Simulation summary

amorphous In-Ga-Zn oxide (In:Ga:Zn = 1:3:2), O atom (bonded to 1 In and 2 Ga; 3.16 Å from the defect) at an O vacancy (charge +2; the missing O was bonded to 1 In, 1 Ga and 1 Zn; nearest metals In at 2.2 Å, Ga at 2.5 Å, Zn at 2.7 Å, Zn at 3.0 Å and Ga at 3.8 Å) by r2SCAN (remark: not checked against measurements; a learned potential made the glass; includes a lasting rearrangement of the glass; without the cell's charged background, about 0.2 eV higher per unit of positive charge; with the core hole its sign may differ) => initial-state oxygen 1s core-electron binding energy minus its mean value in the film without defects -0.10 eV, defect-induced initial-state shift in the O 1s binding energy of the same atom 0.52 eV